Relaxed structures from a DFT study of an ordered monolayer of the phosphonic acid C8H19O3P (R-PO(OH)2 → RPO3H* + ½ H2, R = octyl) on bare NiAl(110)

They can include metastable forms, forms that only their symmetry keeps from distorting, and reference structures, such as a clean host or a free molecule. Many lattices were held, and may come from another functional. Learned potentials proposed many of the starting structures, and made any amorphous part.

A slab (8 Al, 8 C, 18 H, 8 Ni, 3 O and 1 P atoms), relaxed in rev-vdW-DF2 with the first 8 atoms held:
46
Lattice="-2.8575 4.0411 0 -2.8575 -4.0411 0 0 0 42" pbc="T T F"
Ni -2.857 -2.02 1
Al -4.286 0 1
Al -1.429 0 1
Ni -2.857 2.021 1
Al -1.429 -2.021 3.021
Ni -2.857 0 3.021
Ni 0 0 3.021
Al -1.429 2.021 3.021
Al -4.287 -0.001 5.021
Al -1.426 -0.002 5.008
Ni -2.855 2.019 5.049
Ni -2.857 -2.022 5.114
Ni -2.844 -0.001 6.89
Ni -0.015 -0.014 6.891
Al -4.268 2.004 7.398
Al -1.45 2.018 7.371
O -4.149 -1.987 9.249
O -1.579 -2.087 9.301
H -3.131 0.463 9.957
P -2.876 -1.739 10.07
O -2.861 -0.238 10.606
H -2.992 -3.759 11.225
C -2.907 -2.712 11.575
H -2.138 1.735 11.988
H -1.917 -2.619 12.059
C -1.186 1.674 12.543
H -3.869 -1.37 12.987
H -1.443 -0.373 13.17
C -1.313 0.62 13.643
H -3.419 0.91 14.039
H -3.22 -3.476 14.212
C -2.469 0.873 14.609
H -2.356 1.872 15.075
H -2.679 -1.19 15.23
C -2.573 -0.193 15.701
H -4.682 0.069 16.11
H -1.62 -0.227 16.265
C -3.728 0.036 16.674
H -3.622 1.033 17.145
H -3.933 -2.026 17.292
C -3.825 -1.032 17.765
H -3.089 3.279 18.198
H -2.872 -1.066 18.326
C -4.982 -0.79 18.733
H -4.867 0.176 19.253
H -2.189 2.462 19.498

A slab (8 Al, 8 C, 18 H, 8 Ni, 3 O and 1 P atoms), relaxed in rev-vdW-DF2 with the first 8 atoms held:
46
Lattice="-2.8575 4.0411 0 -2.8575 -4.0411 0 0 0 42" pbc="T T F"
Ni -2.857 -2.02 1
Al -4.286 0 1
Al -1.429 0 1
Ni -2.857 2.021 1
Al -1.429 -2.021 3.021
Ni -2.857 0 3.021
Ni 0 0 3.021
Al -1.429 2.021 3.021
Al -4.285 -0.002 5.008
Al -1.431 0 5.019
Ni -2.856 -2.022 5.052
Ni -2.857 2.021 5.109
Ni -5.704 0.001 6.887
Ni -2.871 -0.011 6.89
Al -4.269 -2.034 7.387
Al -1.451 -2.022 7.371
O -4.15 2.053 9.248
O -1.579 1.964 9.29
H -3.102 -3.573 9.936
P -2.872 2.307 10.063
O -2.859 3.809 10.596
H -2.977 0.29 11.225
C -2.901 1.339 11.569
H -2.134 -2.278 11.965
H -1.916 1.443 12.058
C -4.046 1.682 12.53
H -1.005 -1.369 12.986
H -4.303 -0.373 13.133
C -4.195 0.617 13.616
H -0.604 0.827 13.963
H -3.261 0.567 14.21
C -2.523 -3.192 14.553
H -2.464 -2.177 14.992
H -2.608 2.836 15.237
C -5.459 -0.187 15.675
H -1.883 -0.119 15.986
H -4.534 -0.129 16.282
C -0.958 -0.017 16.587
H -0.972 1.013 16.991
H -3.781 1.998 17.343
C -0.995 -1.015 17.745
H -3.158 -1.073 18.011
H -2.954 3.171 18.373
C -2.25 -0.885 18.607
H -2.338 0.128 19.033
H -2.247 -1.603 19.443

A slab (8 Al, 8 C, 18 H, 8 Ni, 3 O and 1 P atoms), relaxed in rev-vdW-DF2 with the first 8 atoms held:
46
Lattice="-2.8575 4.0411 0 -2.8575 -4.0411 0 0 0 42" pbc="T T F"
Ni -2.857 -2.02 1
Al -4.286 0 1
Al -1.429 0 1
Ni -2.857 2.021 1
Al -1.429 -2.021 3.021
Ni -2.857 0 3.021
Ni 0 0 3.021
Al -1.429 2.021 3.021
Al -4.289 -0.001 5.018
Al -1.428 -0.003 5.011
Ni -2.859 -2.022 5.111
Ni -2.857 2.018 5.058
Ni -2.852 -0.002 6.888
Ni -0.01 -0.015 6.891
Al -4.27 2.006 7.388
Al -1.452 2.011 7.37
O -4.149 -1.994 9.245
O -1.577 -2.075 9.294
H -3.139 0.465 9.939
P -2.875 -1.735 10.063
O -2.869 -0.231 10.593
H -2.996 -3.751 11.231
C -2.91 -2.702 11.572
H -2.142 1.777 11.954
H -1.925 -2.604 12.064
C -4.056 -2.34 12.524
H -3.871 -1.344 12.965
H -1.517 -0.335 13.16
C -1.362 0.657 13.627
H -3.462 1.023 13.997
H -0.42 0.578 14.206
C -2.52 0.956 14.578
H -2.377 1.954 15.036
H -2.839 -1.087 15.223
C -2.678 -0.091 15.68
H -4.768 0.305 16.083
H -1.729 -0.173 16.244
C -3.819 0.216 16.65
H -3.651 1.209 17.111
H -4.15 -1.823 17.288
C -3.987 -0.831 17.751
H -0.378 -0.436 18.161
H -3.042 -0.916 18.32
C -5.136 -0.508 18.705
H -4.971 0.459 19.208
H -2.392 2.763 19.484

A slab (20 Al, 16 C, 36 H, 20 Ni, 6 O and 2 P atoms), relaxed in rev-vdW-DF2 with the first 20 atoms held:
100
Lattice="-8.5724 8.0821 0 -2.8575 -4.0411 0 0 0 42" pbc="T T F"
Ni -2.857 -2.02 1
Al -4.286 0 1
Al -1.429 0 1
Ni -8.572 2.021 1
Ni -5.715 2.021 1
Ni -2.858 2.021 1
Al -10.001 4.041 1
Al -7.144 4.041 1
Al -4.286 4.041 1
Ni -8.572 6.062 1
Al -4.286 -2.021 3.021
Al -1.429 -2.021 3.021
Ni -5.715 0 3.021
Ni -2.857 0 3.021
Ni 0 0 3.021
Al -7.144 2.021 3.021
Al -4.286 2.021 3.021
Ni -8.572 4.041 3.021
Ni -5.715 4.041 3.021
Al -7.144 6.062 3.021
Ni -2.86 -2.02 5.04
Al -7.144 0.001 5.017
Al -1.434 -0.001 5.014
Ni -8.584 2.017 5.036
Ni -5.696 2.019 5.017
Al -10.002 4.044 5.048
Al -7.133 4.036 5.024
Al -4.288 -0.004 5.053
Ni -2.856 2.019 5.143
Ni -8.579 6.061 5.132
Ni -5.754 -0.016 6.92
Ni -2.827 -0.016 6.919
Ni -0.045 0.011 6.91
Ni -8.535 4.047 6.905
Ni -5.689 4.029 6.926
Al -7.129 2.02 7.159
Al -7.087 6.08 7.319
Al -4.268 -2.012 7.428
Al -1.451 -2.041 7.438
Al -4.34 1.981 7.421
O -7.2 6.095 9.172
O -4.487 -1.918 9.299
O -4.198 1.969 9.325
O -9.768 5.92 9.348
H -5.398 0.507 9.998
H -11.002 4.398 10.047
P -2.916 2.364 10.103
P -8.437 6.251 10.065
O -5.825 -0.161 10.598
O -8.452 7.728 10.669
H -8.438 4.159 11.098
H -2.95 0.346 11.251
H -6.085 5.184 11.335
C -8.247 5.176 11.489
C -2.893 1.392 11.608
H -3.608 -2.436 11.826
C -6.852 5.254 12.128
H -3.824 1.592 12.168
H -9.048 5.4 12.216
C -4.5 -2.459 12.474
H -6.752 3.157 12.648
H -6.722 6.239 12.614
H -1.622 -0.52 12.947
H -4.542 -1.485 12.993
H -4.463 4.134 13.007
C -6.622 4.138 13.149
H -10.774 4.405 13.418
C -1.492 0.44 13.483
C -5.237 4.198 13.797
H -7.399 4.188 13.937
C -2.995 -3.614 14.188
H -2.308 0.488 14.23
H -7.959 1.145 14.278
H -5.141 2.105 14.354
H -8.741 6.392 14.631
H -2.835 -2.656 14.719
H -5.706 -0.973 14.753
C -5.013 3.096 14.834
H -9.256 3.194 15.031
C -8.552 7.344 15.166
C -3.645 3.159 15.516
H -5.803 3.161 15.609
C -10.03 3.246 15.822
H -0.759 -0.67 15.95
H -6.366 0.114 15.977
H -3.588 1.083 16.126
H -7.183 5.163 16.221
H -9.842 4.19 16.369
H -4.124 -1.996 16.516
H -7.679 1.951 16.633
C -3.447 2.081 16.583
C -6.994 6.102 16.773
C -4.934 -1.886 17.257
H -4.243 2.179 17.346
C -8.461 2.014 17.407
H -7.764 6.151 17.565
H -4.793 -0.914 17.758
H -1.95 1.365 18.013
H -8.265 2.922 18.001
H -8.344 1.144 18.073

A slab (20 Al, 16 C, 36 H, 20 Ni, 6 O and 2 P atoms), relaxed in rev-vdW-DF2 with the first 20 atoms held:
100
Lattice="-8.5724 8.0821 0 -2.8575 -4.0411 0 0 0 42" pbc="T T F"
Ni -2.857 -2.02 1
Al -4.286 0 1
Al -1.429 0 1
Ni -8.572 2.021 1
Ni -5.715 2.021 1
Ni -2.858 2.021 1
Al -10.001 4.041 1
Al -7.144 4.041 1
Al -4.286 4.041 1
Ni -8.572 6.062 1
Al -4.286 -2.021 3.021
Al -1.429 -2.021 3.021
Ni -5.715 0 3.021
Ni -2.857 0 3.021
Ni 0 0 3.021
Al -7.144 2.021 3.021
Al -4.286 2.021 3.021
Ni -8.572 4.041 3.021
Ni -5.715 4.041 3.021
Al -7.144 6.062 3.021
Al -4.29 0.007 5.037
Al -1.423 0 5.023
Ni -5.732 2.019 5.018
Ni -2.842 2.03 5.027
Al -10.008 4.038 5.031
Al -7.138 4.043 5.048
Al -4.285 4.039 5.011
Ni -2.848 -2.016 5.13
Ni -8.572 2.021 5.139
Ni -8.574 6.055 5.053
Ni -5.754 0.021 6.922
Ni -2.833 0.005 6.905
Ni -0.017 -0.019 6.92
Ni -8.591 4.046 6.912
Ni -5.667 4.051 6.918
Al -4.289 2.011 7.147
Al -4.331 -2 7.333
Al -7.087 2.061 7.435
Al -7.166 6.055 7.398
Al -9.989 6.038 7.463
O -4.229 -1.904 9.221
O -1.676 -2.058 9.346
O -7.257 2.09 9.348
O -6.963 5.95 9.258
H -2.384 0.602 9.632
P -2.954 -1.535 10.024
H -6.078 3.523 9.995
P -8.553 1.67 10.09
O -2.839 0.022 10.3
O -5.634 4.196 10.578
H -8.568 3.666 11.324
H -3.204 -3.305 11.537
C -8.663 2.604 11.617
C -3.177 -2.209 11.674
H -7.965 6.613 11.68
H -2.477 2.073 11.815
H -4.538 0.374 11.892
H -7.785 2.352 12.239
H -2.265 -1.969 12.25
C -4.442 -1.729 12.417
C -7.123 6.408 12.368
H -7.203 5.343 12.652
C -4.443 -0.247 12.798
H -3.464 0.015 13.243
H -5.586 2.234 13.237
H -4.522 -2.335 13.339
H -6.538 -0.088 13.331
H -9.895 4.298 13.334
H -0.827 -0.693 13.516
C -10.101 3.247 13.613
C -5.551 0.138 13.777
C -5.475 1.618 14.153
H -9.318 2.968 14.342
C -8.617 7.209 14.281
H -4.459 1.839 14.533
H -6.511 4.149 14.631
H -5.477 -0.479 14.695
H -8.791 6.183 14.661
H -7.521 1.853 14.828
H -2.878 -2.886 15.02
H -2.382 0.187 15.227
C -6.5 2.065 15.196
C -0.227 0.139 15.412
C -6.373 3.547 15.55
H -5.339 3.744 15.885
C -1.625 0.116 16.033
H -6.38 1.458 16.115
H -10.9 4 16.2
H -8.399 3.871 16.304
H -4.542 -1.826 16.527
H -1.798 -0.86 16.525
C -7.354 4.012 16.625
H -4.033 1.309 16.842
H -7.219 5.08 16.861
C -1.862 1.248 17.033
C -3.268 1.231 17.632
H -7.215 3.443 17.559
H -3.967 -2.856 17.842
H -3.455 0.293 18.182
H -3.422 2.067 18.332

A slab (20 Al, 16 C, 36 H, 20 Ni, 6 O and 2 P atoms), relaxed in rev-vdW-DF2 with the first 20 atoms held:
100
Lattice="2.8575 8.0821 0 -5.7149 4.0411 0 0 0 42" pbc="T T F"
Ni -2.857 2.021 1
Ni 0 2.021 1
Al -4.286 4.041 1
Al -1.429 4.041 1
Al 1.429 4.041 1
Ni -2.857 6.062 1
Ni 0 6.062 1
Al -1.429 8.082 1
Al 1.429 8.082 1
Ni -2.858 10.103 1
Ni 0 0 3.021
Al -1.429 2.021 3.021
Ni -2.857 4.041 3.021
Ni 0 4.041 3.021
Al -4.286 6.062 3.021
Al -1.429 6.062 3.021
Al 1.429 6.062 3.021
Ni -2.857 8.082 3.021
Ni 0 8.082 3.021
Al -1.429 10.103 3.021
Al -4.277 4.037 5.029
Al -1.442 4.042 5.035
Al 1.394 4.049 4.987
Ni -0.026 6.079 5.025
Al 1.473 8.075 4.989
Ni -2.829 10.084 5.035
Ni -2.846 2.012 5.093
Ni 0.005 2.022 5.137
Ni -2.876 6.065 5.106
Al -1.435 8.08 5.073
Ni -0.02 4.068 6.924
Ni -3.006 8.047 6.868
Ni 0.139 8.107 6.851
Ni -2.818 12.087 6.932
Ni -2.876 4.033 6.952
Al 1.425 6.063 7.138
Al -1.412 6.072 7.334
Al -1.423 2.048 7.373
Al -1.451 10.063 7.382
Al -4.286 6.016 7.468
O -1.39 6.682 9.103
O -1.524 9.293 9.093
O -1.295 2.029 9.296
H -0.113 4.614 9.393
O -4.462 6.13 9.356
P -1.207 8.002 9.875
H 0.821 8.794 9.949
P -0.036 2.538 10.057
O -0.083 4.115 10.259
O 0.281 8.083 10.42
H -3.133 7.343 11.06
H -3.271 9.82 11.103
C -2.248 7.934 11.341
H -0.041 0.814 11.633
C -0.135 1.911 11.735
H -2.281 2.269 11.731
C -2.652 9.317 11.868
H -1.755 9.948 12.009
H -1.686 7.353 12.096
H 0.753 2.259 12.291
C -1.448 2.284 12.455
H -1.198 4.446 12.484
H 1.031 6.913 12.825
H -3.576 3.963 13.036
H 1.45 4.479 13.071
H -1.673 1.486 13.182
C -1.449 3.629 13.185
C -3.43 9.237 13.182
C 1.721 6.552 13.612
H 2.547 7.29 13.66
C -2.81 3.894 13.833
H -0.661 3.626 13.963
H -2.773 8.832 13.978
H -2.612 6.041 14.091
H -3.093 3.02 14.453
H -0.415 8.103 14.533
H -5.014 5.429 14.582
C -2.868 5.152 14.702
H 0.231 5.728 14.952
C 0.999 6.525 14.961
C 0.337 7.858 15.31
H 1.096 8.664 15.268
C -4.232 5.358 15.364
H -2.09 5.088 15.487
H -4.045 7.492 15.665
H 1.716 6.252 15.76
H -4.485 4.46 15.961
H -0.747 2.862 16.138
H -1.771 9.458 16.224
C -4.304 6.596 16.259
H -1.08 7.069 16.74
C -0.334 7.883 16.683
C 0.038 2.746 16.904
H -3.532 6.52 17.047
C -1.008 9.221 16.985
H -0.273 10.044 16.984
H -0.233 1.875 17.525
H 0.011 3.639 17.548
H 0.421 7.661 17.46
H -1.506 9.218 17.967

A slab (20 Al, 16 C, 36 H, 20 Ni, 6 O and 2 P atoms), relaxed in rev-vdW-DF2 with the first 20 atoms held:
100
Lattice="2.8575 8.0821 0 -5.7149 4.0411 0 0 0 42" pbc="T T F"
Ni -2.857 2.021 1
Ni 0 2.021 1
Al -4.286 4.041 1
Al -1.429 4.041 1
Al 1.429 4.041 1
Ni -2.857 6.062 1
Ni 0 6.062 1
Al -1.429 8.082 1
Al 1.429 8.082 1
Ni -2.858 10.103 1
Ni 0 0 3.021
Al -1.429 2.021 3.021
Ni -2.857 4.041 3.021
Ni 0 4.041 3.021
Al -4.286 6.062 3.021
Al -1.429 6.062 3.021
Al 1.429 6.062 3.021
Ni -2.857 8.082 3.021
Ni 0 8.082 3.021
Al -1.429 10.103 3.021
Ni -0.011 2.022 4.994
Al -4.295 4.047 5.045
Al -1.439 4.039 5.014
Al 1.423 4.042 5.043
Ni -2.853 6.065 5.017
Al -1.41 8.086 5.028
Al 1.436 8.091 5.02
Ni -2.856 2.033 5.083
Ni -0.004 6.06 5.12
Ni -2.839 10.104 5.109
Ni -0.041 0.048 6.942
Ni -2.836 4.039 6.918
Ni -0.088 3.993 6.904
Ni -2.808 8.074 6.898
Ni 0.049 8.141 6.923
Al -4.301 6.076 7.151
Al 1.448 6.061 7.232
Al -1.442 6.102 7.351
Al -1.444 10.112 7.445
Al -1.401 2.025 7.672
O 1.346 5.677 9.039
O -1.187 6.019 9.275
O -1.427 10.277 9.328
O -1.756 2.185 9.616
H -2.325 4.908 9.683
O -3.131 4.379 9.967
P 0.195 6.004 9.985
P -3.102 2.799 10.1
H 0.789 8.12 10.081
O 0.479 7.4 10.689
H -0.324 3.899 10.8
H -3.529 8.198 11.111
C 0.121 4.786 11.292
C -3.412 2.691 11.881
H -4.379 3.227 11.942
C 1.465 4.389 11.916
H -1.032 8.65 12.022
H -0.599 5.135 12.054
H 0.829 2.35 12.221
H -2.669 3.368 12.341
H 1.463 8.855 12.456
H -3.83 9.276 12.49
H -2.443 6.405 12.684
C -0.621 9.453 12.652
C -4.44 7.21 12.82
C 0.72 9.026 13.256
C -3.156 6.707 13.476
H 0.188 6.947 13.499
H -1.339 9.591 13.481
H 0.534 3.41 13.609
H -1.741 1.773 13.874
H -3.946 4.736 13.882
H -2.669 7.532 14.03
H -3.067 11.167 14.01
C 0.585 7.773 14.119
H -1.453 4.614 14.25
C -3.407 5.535 14.424
C 1.885 7.326 14.788
H -0.177 7.954 14.904
H 1.329 5.248 15.045
C -2.14 4.956 15.051
H -4.093 5.86 15.23
H 2.288 8.155 15.402
H -2.981 3.009 15.456
H -1.595 5.753 15.592
H -1.935 9.509 15.623
C 1.709 6.084 15.664
H -0.477 2.817 15.83
C -2.422 3.792 16.002
H 0.923 6.281 16.42
C -2.725 9.687 16.376
C -1.158 3.191 16.614
H -3.253 7.583 16.618
H -3.098 4.139 16.806
H -2.358 10.518 17.006
H -0.603 3.941 17.201
C -2.907 8.433 17.23
H -1.392 2.347 17.283
H -1.964 8.135 17.716
H -3.655 8.596 18.023
